r2SCAN+rVV10 predicts that the etch step *Ga + *AsH2 + HF(g) → *Ga-F + AsH3(g) (HF turning AsH2 into AsH3; once the site has reacted with 1 HF) on GaAs(110), with one OH on each top Ga and one H on each top As (1.35 nm² cell) (remark: the saddle covers only a later part of the step; the surface is metastable, as it has a lower form) has a r(Ga-F) at the TS, bond formed of 2.06 angstrom, a r(As-H) at the TS, bond formed of 1.69 angstrom, an interatomic F-H distance in the activated complex (bond cleaved by the reaction) of 1.22 angstrom, a r‡(As-Ga), shorter of two cleaved bonds of 2.43 angstrom, an As–Ga distance at the saddle point, longer of two bonds broken by the reaction of 3.60 angstrom and a lower bound on the imaginary frequency of the transition state of 334 cm-1.